At the PBEsol level, diffusion of the pair of substitutional P and a vacancy on Rh sites in bulk CsCl-type RhAl (remark: not checked against measurements) shows a migration energy of 3.49 eV. According to RPBE on r2SCAN geometries, germanium interstitial migration in Mo₂N (space group I4₁/amd, no. 141) (remark: not checked against measurements; the host's order may not be its lowest; the perfect host can distort, which makes this less sure; a lower, disordered structure isn't counted) has a barrier to migration parallel to the (001) plane of 1.93 eV, a migration barrier in all three dimensions of 2.36 eV and a dissolution energy of Ge at the rate-limiting saddle point (reference: bulk germanium) of 5.70 eV. According to PBEsol on r2SCAN geometries, rhodium interstitial migration in Ni₃Si (space group Pm3̄m, no. 221) (remark: not checked against measurements) has a barrier to migration parallel to the (010) plane of 1.33 eV, a migration barrier in all three dimensions of 1.47 eV and a dissolution energy of Rh at the rate-limiting saddle point (reference: bulk rhodium) of 5.09 eV. At the r²SCAN level, V migration by the vacancy mechanism in Ru2Al3 (space group I4/mmm) (on Al's site, paired with a vacancy of Al) (remark: not checked against measurements; activation energies built on it missed their lab check) shows a barrier to migration parallel to the (001) plane of 1.18 eV, an Em (3D), upper bound of 3.75 eV and an E_saddle,max (solute hops) − E_min (solute–vacancy pair) of 1.18 eV. At the RPBE on r2SCAN geometries level, Y migration by the vacancy mechanism in Ti2N (space group P42/mnm) (on Ti's site, paired with a vacancy of Ti) (remark: not checked against measurements; activation energies built on it missed their lab check) shows an Em along [001] of 2.29 eV, an Em (3D), upper bound of 2.41 eV and an E_saddle,max (solute hops) − E_min (solute–vacancy pair) of 1.03 eV. According to optB86b-vdW on r2SCAN geometries, vacancy-mediated migration of antimony in TaSi₂ (space group P6₂22, no. 180) (on the Si sublattice, in a pair with one Si vacancy) (remark: not checked against measurements; activation energies built on it missed their lab check) has an Em along [11̄0] of 1.16 eV, an Em (3D), upper bound of 1.26 eV and an E_saddle,max (solute hops) − E_min (solute–vacancy pair) of 0.84 eV. According to PBEsol on r2SCAN geometries, vacancy-mediated migration of tin in Ni₂Al₃ (space group P3̄m1, no. 164) (on the Al sublattice, in a pair with one Al vacancy) (remark: not checked against measurements; an upper bound; activation energies built on it missed their lab check) has a barrier to migration parallel to the (001) plane of 1.20 eV, an Em (3D), upper bound of 1.74 eV and an E_saddle,max (solute hops) − E_min (solute–vacancy pair) of 0.84 eV. At the r²SCAN level, vacancy-mediated migration of potassium in MoSi₂ (space group I4/mmm, no. 139) (on the Si sublattice, in a pair with one Si vacancy) (remark: not checked against measurements; activation energies built on it missed their lab check) shows a barrier to migration parallel to the (001) plane of 1.55 eV, an Em (3D), upper bound of 2.46 eV and an E_saddle,max (solute hops) − E_min (solute–vacancy pair) of 0.17 eV. At the RPBE on r2SCAN geometries level, vacancy-mediated migration of rhodium in TaC (space group Fm3̄m, no. 225) (on the Ta sublattice, in a pair with one Ta vacancy) (remark: not checked against measurements; activation energies built on it missed their lab check) shows a migration barrier in all three dimensions of 4.43 eV and an E_saddle,max (solute hops) − E_min (solute–vacancy pair) of 2.04 eV. According to r²SCAN, vacancy-mediated migration of yttrium in Au (space group Fm3̄m, no. 225) (on the Au sublattice, in a pair with one Au vacancy) (remark: not checked against measurements) has a migration barrier in all three dimensions of 0.56 eV, an E_saddle,max (solute hops) − E_min (solute–vacancy pair) of 0.56 eV and a solute–vacancy binding energy (positive = attractive) of 0.03 eV. According to PBEsol on r2SCAN geometries, manganese interstitial migration in NbB₂ (space group P6/mmm, no. 191) (remark: not checked against measurements) has an Em along [100] of 1.56 eV, a barrier to migration parallel to the (001) plane of 1.60 eV, a migration barrier in all three dimensions of 2.43 eV, a dissolution energy of Mn at the rate-limiting saddle point (reference: bulk manganese) of 7.33 eV, a relative energy of the true interstitial configuration, referenced to the most stable configuration with the atom on a host site of 1.60 eV and an Em for the direct interstitial mechanism, solute never residing on a host site of 0.00 eV. According to RPBE, diffusion of the pair of substitutional Cu and a vacancy on Ru sites along the Σ3 (112)[1-10] symmetric tilt grain boundary in CsCl-type RuAl (remark: not checked against measurements) has an activation energy for migration along [11̄0] of 2.19 eV.